Computed values

TiRh4Zn2Ge (space group I4mm) / HISS / calculated VBM–CBM gap 0.00 eV
Mo2SSe3 (space group Pmn21) / LDA / calculated VBM–CBM gap 0.00 eV
Ag4SO5 (space group I4/m) / SG4 / calculated VBM–CBM gap 0.00 eV
ZrNb2MoC4 (space group R-3m) / TASK / calculated VBM–CBM gap 0.00 eV
C3H5N9 (space group P-1), -1.5% biaxial strain parallel to (001) / GW (G0W0 from HSE06) / calculated VBM–CBM gap 6.74 eV
PbBiPO6 (space group P312) / CAM-B3LYP / calculated VBM–CBM gap 4.73 eV
C11H17NO3 (space group P1), +1.5% uniaxial strain along [001], other dimensions held / HSE06+D3(BJ) / calculated VBM–CBM gap 5.68 eV
MoF6 (space group Pnma), uniaxial [001] strain of +1.5%, laterally clamped / HSE06+D3(BJ) / calculated VBM–CBM gap 5.79 eV
SrZrTeO6 (space group P312), external pressure of 6 GPa / HSE06 / calculated VBM–CBM gap 4.78 eV
Fe3CoPtNi (space group P4mm) / PBEsol / calculated VBM–CBM gap 0.00 eV
YNi2Mg3 (space group P6/mmm) / HSE06 / calculated VBM–CBM gap 0.00 eV
Sc4Al3N7 (space group R3m) / CAM-B3LYP+SOC / calculated VBM–CBM gap 4.22 eV